Q: What does HSE give for the Ca–F complex (Ca_Hf–F_O) in monoclinic HfO2 [P21/c, monoclinic] (charge 0, spin 1/2, on the O site with 3 Hf at a mean 2.08 Å, about C1 symmetry, nucleus: Hf with 7 O at 2.02 to 2.34 Å, 2.04 Å from the atom with the most spin) (remark: this charge is never the stable one)?
A: The spin density integrated over the atom's Voronoi cell is -0.015 electrons, the integrated s spin density inside the atomic PAW sphere is -0.001 electrons, the atomic p spin population ρp (PAW sphere) is -0.001 electrons and the integrated d spin density inside the atomic PAW sphere is -0.015 electrons.

Q: What does r²SCAN on HSE06 geometries give for the P–O complex (P_C–O_i) in 4H-SiC [P63mc, hexagonal] (4H polytype, charge 0, spin 1/2, on the quasi-cubic site of C, about C1 symmetry, nucleus: C with 4 Si at 1.86 to 1.90 Å, 5.4 Å from the atom with the most spin) (remark: this charge is never the stable one; probably depends on the cell's size; sensitive to the k-mesh)?
A: The spin density integrated over the atom's Voronoi cell is 0.014 electrons.

Task: estimate the PBEsol on HSE06 geometries result for the C–F complex (C_O–F_O) in ordered Hf0.5Zr0.5O2 [Pc, monoclinic] (polar orthorhombic phase, Hf and Zr in alternate (001) planes, charge -2, spin 1/2, on the O site with 1 Hf and 2 Zr at a mean 2.11 Å and the O site with 2 Hf and 2 Zr at a mean 2.19 Å, about C1 symmetry, nucleus: Hf with 7 O at 2.05 to 2.26 Å, 3.23 Å from the atom with the most spin).
Answer: spin density integrated over the atom's Voronoi cell 0.083 electrons